formula; space group; case; method; remark; result
wet-etch step in which H3PO4 in water breaks the Ta-O bond of the Ta2O5 cluster model TaO(OH)2-OTaO(OH)2; -; 2 further explicit waters, etchant at 1 mol/L, a path on which the metal first binds the new group; r2SCAN-D4/SMD//B3LYP-D4; "this method missed its lab check; includes the metal's uptake of water; the metal may hold too few waters; forms with a further bridge, which can be much lower, were left out"; Gibbs free energy of the product complex relative to the separated reactants at 25 °C -65.8 kJ/mol
reaction Ru(acac)2(CO)2(g) + 3/2 HCHO(g) → Ru(s) + 3 C2H2(g) + 15/2 CO(g) + 11/2 H2(g); -; acac: acetylacetonate; rev-vdW-DF2; this method missed its lab check, putting depositions too far uphill; "electronic energy of reaction 16.23 eV; reaction Gibbs energy at 200 °C with all gaseous species at partial pressures of 1 bar 5.07 eV; reaction Gibbs energy at 300 °C with all gaseous species at partial pressures of 1 bar 3.11 eV; reaction Gibbs energy at 400 °C with all gaseous species at partial pressures of 1 bar 1.16 eV"
Mg impurity at a coherent Ir(111)–Ru(0001) interface; -; one solute atom per 0.77 nm², matched at 1:1 surface cells, rotated by 0°, Ru strained by 0.5% and 0.5%; DFT-PBEsol; "not checked against measurements; an idealized interface, with no sites tried inside the Ru"; energy change on moving the solute from a substitutional site in bulk Ir to the most stable segregation site 0.02 eV
cubic diamond (C); -; point defect Li_i, neutral, 1 unpaired electron; PBEsol (partly with r2SCAN force constants) + T-matrix and Boltzmann transport; "the same calculation in r2SCAN missed its lab check; leaves out scattering by the defect's spin or reorientation; from a small supercell, whose images affect the defect strongly"; "lattice contribution to the thermal conductivity at 300 K with 1 × 10¹⁷ defects per cm³ 2310 W m⁻¹ K⁻¹; lattice thermal conductivity at 300 K for a defect concentration of 1 × 10¹⁸ cm⁻³ 2250 W m⁻¹ K⁻¹; phononic thermal conductivity at 300 K with 1 × 10¹⁹ defects per cubic centimetre 1840 W m⁻¹ K⁻¹; κ_latt(300 K) at a defect concentration of 1×10²⁰ cm⁻³ 963 W m⁻¹ K⁻¹; phononic thermal conductivity at 300 K with 1 × 10²¹ defects per cubic centimetre 426 W m⁻¹ K⁻¹"
the reaction CH3C* → CH2C* + H* on Al/Ru-terminated RuAl(110); -; -; harmonic transition-state theory on r2SCAN+rVV10//rev-vdW-DF2; "the same calculation in rev-vdW-DF2 missed its lab check on barriers; the slab's lower magnetic state isn't used"; "log10 of the forward rate constant in s⁻¹ at 200 °C 6.9; log10 of the forward rate constant in s⁻¹ at 300 °C 7.9; log10 of the forward rate constant in s⁻¹ at 400 °C 8.6; log10(k_rev/s⁻¹) at 300 °C, per site at unit coverages 7.9"
adsorbate-free Ir(111); -; band of the antisymmetric deformation of CH3 bonded to C (4 modes per cell) at the reacting site after the step ZnEt* → Zn* + Et* (earlier: ZnEt2 dissociates at its bond to Et), 1.0 nm² cell; DFT-PBEsol; "not checked against measurements; the product may have lower forms"; out-of-plane IR intensity per cell 5.1 km/mol
interstitial O atom near the interface of HfO2 with GaN(0001); -; 5.4 Å into the GaN from interface 2, the N face, (000-1), of GaN against HfO2, bonded to 4 Ga at charge +2, bonded to 2 Ga + 1 N at charge 0; TASK; "one site in one model; includes a wider rearrangement of the stack; the defect moves or rebonds away from this site; the same calculation in HSE06 missed its lab check"; effective Hubbard correlation energy U of the defect at charge +1 -0.33 eV
TiBr4* on Al-terminated Al3Ti(110) precovered by CH3* at 7.1 nm⁻²; -; 1.4 nm² cell; optB88-vdW//rev-vdW-DF2; "the same calculation in rev-vdW-DF2 missed its lab check on clean surfaces; an adsorbed state may be short-lived; the layer has a lower arrangement that the search missed; the search may have missed a lower arrangement of the layer; the layer is metastable"; adsorption energy (negative values indicate binding) -0.59 eV
monoclinic HfO2; P2_1/c, No. 14; (W_Hf–Al_Hf) defect complex, charge 0, spin 1/2, about C1 symmetry, nucleus: O with 1 W at 1.93 Å and 2 Hf at 2.16 Å, 1.93 Å from the atom with the most spin; PBEsol on HSE06 geometries; the sign means little, as η is near 1; quadrupolar coupling constant χ of oxygen-17 -2.14 MHz
single Zr adatom at a square-microfacet (A-type) step on the Re(0001) surface; -; -; transition-state theory on r2SCAN+rVV10; this method missed its lab check on barriers; "downhill hop rate across the step edge, per path, 25 °C 0.57 s⁻¹; downhill hop rate across the step edge, per path, 100 °C 190 s⁻¹; downhill hop rate across the step edge, per path, 250 °C 150000 s⁻¹; downhill hop rate across the step edge, per path, 400 °C 6e+06 s⁻¹"
thermal MoSi2 ALD on the Si termination of hexagonal MoSi2(10-11) with MoI4 in the first half-cycle and SiH3Cl in the second; -; doses: 10 Pa for 2 s then 100 Pa for 10 s, with 5 s purges; a mean-field microkinetic model on r2SCAN+rVV10//rev-vdW-DF2 (worse than guessing on published processes); "this model missed its lab check; growth from the precursor alone may be false; saturation is unsure, as dense layers rebuild the surface; unlimited, CVD-like growth from an endless supply of gas, off the film's composition, with solid MoI2 favoured"; "net GPC (Mo, 300 °C) 20 atoms/nm²; net GPC (Si, 300 °C) 1.8 atoms/nm²; net GPC (Mo, 400 °C) 480 atoms/nm²; net GPC (Si, 400 °C) 24 atoms/nm²"
hexagonal BN; -; (Si_B–Be_B) defect complex, at the measured lattice, charge -1, spin 1/2, about C1 symmetry, nucleus: N with 2 B at 1.41 to 1.44 Å and 1 Si at 1.70 Å, 1.7 Å from the atom with the most spin; DFT-HSE06; this charge is never the stable one; site-projected net spin of p character (PAW sphere) 0.033 electrons
dried amorphous SiO2, with strained, exposed Si and 1.4 free OH per nm²; -; "C atom (in C8H24N4Ta; bonded to 3 H and N; one of 8 alike) of reacted Ta(NMe2)5 (split into C8H24N4Ta (on O) and C2H6N (on Si)), coverage 0.69 per nm²"; PBEsol ΔSCF on r2SCAN+rVV10 geometries; "not checked against measurements; one small patch, and a learned potential made the glass; the surface is metastable, as it has a lower form; other products may be lower"; shift of the C 1s binding energy relative to C bonded to 3 H and N in gaseous Ta(NMe2)5 0.17 eV
clean GaN(10-10) slab; -; "N atom (in C4H13N2Si; bonded to 2 C and Si, and to Ga of the surface) of reacted SiH(NMe2)3 (split into C4H13N2Si (on Ga and N) and C2H6N (on Ga)), coverage 1.01 per nm²"; r2SCAN on r2SCAN+rVV10 geometries; other products may be lower; "Q_Bader of N (ground state) -1.44 e; net Bader charge of the core-ionized nitrogen atom, core-hole charge included -1.29 e; adsorbate's uptake of Bader electrons in response to core ionisation (overstates the charge transfer) 0.24"
initially bare Al(111), then modified (added Cl: 3.6 per nm²); -; recoil ejection of AlCl from the surface, kick along the outward normal to the group fragment of 1 Al and 1 Cl as a whole, which has 2 Al-Al and 2 Al-Cl bonds to the surface and whose Al lies 1.65 Å below the highest atom, 0.83 nm² cell at 0 K, one trajectory after a recoil of 2.249 eV; r2SCAN molecular dynamics; -; "angle between the AlCl3 velocity and the surface normal at the moment of escape 28 deg; surface-parallel component of the AlCl3 translational energy at escape 0.03 eV; rotational and vibrational kinetic energy of AlCl3 on leaving the surface 0.57 eV; slab kinetic energy as AlCl3 clears the surface 0.36 eV; max atomic displacement (slab atoms, at the time of AlCl3 escape) 0.28 Å"
wurtzite AlN; -; (Sc_Al–Li_Al) defect complex, charge +1, spin 3/2, about Cs symmetry, nucleus: Al with 4 N at 1.87 to 1.89 Å, 5.1 Å from the atom with the most spin, mean of 2 alike; r2SCAN on HSE06 geometries; -; "²⁷Al quadrupolar coupling constant 3.27 MHz; net unpaired spin inside the atomic Voronoi polyhedron -0.005 electrons"